Simulation summary

## MnTe in P4/nmm
PBEsol with ACBN0's U's results
average p-shell U value of the most electronegative anion from the ACBN0 functional: 3.2 eV